Q: What does HSE03+SOC give for Ba2InBi5 (No. 107) (uniaxially strained by -3.6% along [110])?
A: The N(E) within ~0.2 eV of EF is 0.583 states/eV per atom.

Task: estimate the r²SCAN+SOC result for CrMoRu6 (P-6m2) (+1% uniaxial strain along [11-20]).
Answer: N(E) within ~0.2 eV of EF 1.051 states/eV per atom

Task: estimate the PBEsol+SOC result for V2FeIr3 (No. 65) (remark: doubtful).
Answer: N(E) within ~0.2 eV of EF 0.768 states/eV per atom, highest spin moment of any atom 1.888 μB and magnitude of the largest atomic orbital magnetic moment 0.044 μB

Q: What does HSE06 give for TiNi7 (P-6m2) (remark: doubtful)?
A: The N(E) within ~0.2 eV of EF is 0.362 states/eV per atom.

Q: What does TM give for TiCoSi (P-62m) (-4.5% biaxial strain in the (10-10) plane)?
A: The N(E) within ~0.2 eV of EF is 0.779 states/eV per atom.

Q: What does LDA give for YAu4Ag2 (No. 139)?
A: The N(E) within ~0.2 eV of EF is 0.544 states/eV per atom.

Q: What does HSE06+D3(BJ) give for Ga2As2Se3Te3 (No. 10)?
A: The N(E) within ~0.2 eV of EF is 0.191 states/eV per atom.

Task: estimate the HSE06 result for IrCuAl2 (No. 67) (uniaxially strained by -0.8% along [010]).
Answer: N(E) within ~0.2 eV of EF 0.051 states/eV per atom, E_strained − E_unstrained 0.856 meV per atom and axial stress under uniaxial loading (tensile positive) -2.561 GPa

Task: estimate the HISS+SOC result for La4PdAg3 (No. 25) (-1.5% isotropic strain within the (001) plane).
Answer: N(E) within ~0.2 eV of EF 0.722 states/eV per atom, E_strained − E_unstrained 1.867 meV per atom and avg. in-plane stress (+ = tension) -0.676 GPa

Task: estimate the PBEsol result for EuNiSnGe2 (I4mm).
Answer: N(E) within ~0.2 eV of EF 0.695 states/eV per atom, spin polarization near the Fermi level 51.33 % and highest spin moment of any atom 6.524 μB

Q: What does vdW-DF3-opt1 give for MgRuAl (No. 38) (at the lattice parameters of MgRuGa)?
A: The N(E) within ~0.2 eV of EF is 0.358 states/eV per atom.

Task: estimate the PBEsol result for Ba2IrPtIn4 (No. 38) (uniaxially strained by +1% along [010]) (remark: doubtful).
Answer: N(E) within ~0.2 eV of EF 0.380 states/eV per atom

Q: What does r²SCAN give for VFeCoGa (No. 216) (uniaxial [001] strain of +1.6%, laterally clamped) (remark: doubtful)?
A: The N(E) within ~0.2 eV of EF is 0.682 states/eV per atom, the average Fermi velocity is 2.101 10⁵ m/s, the spin polarization near the Fermi level is 30.97 %, the highest spin moment of any atom is 1.344 μB, the E_strained − E_unstrained is 1.917 meV per atom and the axial stress under uniaxial loading (tensile positive) is 3.327 GPa.

Task: estimate the r²SCAN result for RhCo3Ag3Au (No. 115) (remark: doubtful: it relaxed to a cell whose proportions differ from the given one's by over 8%).
Answer: N(E) within ~0.2 eV of EF 0.678 states/eV per atom, spin polarization near the Fermi level -62.67 % and highest spin moment of any atom 2.131 μB

Q: What does PBEsol give for Ru4Cu (No. 87)?
A: The N(E) within ~0.2 eV of EF is 1.253 states/eV per atom.

Task: estimate the LDA result for CoPt2PdGe4 (No. 6).
Answer: N(E) within ~0.2 eV of EF 0.342 states/eV per atom

Task: estimate the PBEsol result for Ta8Mg (No. 139).
Answer: N(E) within ~0.2 eV of EF 1.054 states/eV per atom

Q: What does rSCAN give for TaRu2P2 (No. 164)?
A: The N(E) within ~0.2 eV of EF is 0.649 states/eV per atom.

Q: What does LAK give for NbVRu4Zn2 (P4/mmm) (+1% uniaxial strain along [110])?
A: The N(E) within ~0.2 eV of EF is 0.535 states/eV per atom.

Q: What does LDA give for ScCoC2 (No. 129)?
A: The N(E) within ~0.2 eV of EF is 0.179 states/eV per atom.

Task: estimate the WC result for Rh2Ni3 (I4/mmm).
Answer: N(E) within ~0.2 eV of EF 1.877 states/eV per atom, spin polarization near the Fermi level -15.32 % and highest spin moment of any atom 0.569 μB

Task: estimate the PBEsol result for Zr8W (No. 139) (+1% biaxial strain parallel to (001), zero out-of-plane strain).
Answer: N(E) within ~0.2 eV of EF 1.541 states/eV per atom, E_strained − E_unstrained 2.698 meV per atom and avg. in-plane stress (+ = tension) 1.944 GPa

Q: What does mBEEF give for Co3CuAl4 (P2/m)?
A: The N(E) within ~0.2 eV of EF is 0.477 states/eV per atom.

Q: What does PBEsol give for La2Ni3ZnSb4 (P-4m2)?
A: The N(E) within ~0.2 eV of EF is 0.400 states/eV per atom.